DFT results

* HfGeO4 (I41/amd): DFT (PBEsol) harmonic mean of the directional hole effective masses 2.378 m_e, polycrystalline shear modulus in the Voigt-Reuss-Hill approximation 89.65 GPa, E_Hill 235.8 GPa, C11 374.6 GPa, C12 80.58 GPa